crystal; space group; method; remark; elastic constant C11 [GPa]; elastic constant C12 [GPa]; elastic constant C13 [GPa]; elastic constant C33 [GPa]; elastic constant C44 [GPa]
MgPtSi; P4/nmm; GGA-PBEsol; doubtful: the cell is unstable against strain in DFT; 134.8; 45.28; 90.58; 190.6; 33.85